We ran DFT-r2SCAN on ScTiNb2C3N [R3m] and found that its volume is 11 Å³ per atom. We ran r2SCAN+rVV10 on BaMg2Pt [Cmcm] and found that its volume is 26 Å³ per atom. When LiCa2ZnAsTe2 [R3m] is calculated with DFT-r2SCAN, the r2SCAN-calculated ε_inf is 7.66. We ran DFT-r2SCAN on Mg2NbN3 [P2_1/c] and found that its formation energy per atom is -1.2 eV per atom. We ran DFT-r2SCAN on Hf10C6As5 [P2/m] and found that its volume is 16 Å³ per atom. When a (10-1)-oriented surface of Zr5Pd5Cu2Au8 [P2/c] is calculated with DFT-r2SCAN, the electron work function is 4.1 eV. When PbHf2O6 [Pbcn] is calculated with DFT-r2SCAN, the B_0 is 164 GPa. When a (11-1)-oriented surface of Gd3NTe3 [P2_1/c] is calculated with r2SCAN+rVV10, the ionization potential (IP) is 5.1 eV. We ran DFT-PBEsol on a (133)-oriented surface of Zr6CuAu2 [Fmmm] and found that its γ_surf is 1.7 J/m². When CsRh6Te2 [P4/mmm] is calculated with r2SCAN+rVV10, the elastic shear modulus is 47 GPa and the Young modulus is 117 GPa. We ran DFT-r2SCAN on KTaSiO5 [P-1] (no spin) and found that its density is 5.43 g/cm³ and its cohesion energy is 6.40 eV per atom. We ran DFT-r2SCAN on a (0001)-oriented surface of IrCu [P6_3/mmc] (slab: large) and found that its H2O adsorption energy using the regularized-restored SCAN (r²SCAN) functional is -0.78 eV, its NH3 adsorption energy using the regularized-restored SCAN (r²SCAN) functional is -1.43 eV and its H2O adsorption energy minus NH3 adsorption energy with the r2SCAN meta-GGA functional is 0.65 eV. When Hf3SnC2Sb [R3m] is calculated with DFT-r2SCAN, the formation energy per atom is -0.7 eV per atom. We ran G0W0 with spin-orbit coupling on SrGeF6 [R-3] and found that its calculated band gap is 11.5 eV. We ran r2SCAN+rVV10 on LiBi4S7 [P-3m1] and found that its energy above the lowest-energy combination of other phases is 90 meV per atom and its electronic density of states at the Fermi level N(E_F) is 0.50 per eV per atom. We ran DFT-r2SCAN on Pb2ZrO6 [P4_2/mnm] and found that its volume is 14 Å³ per atom.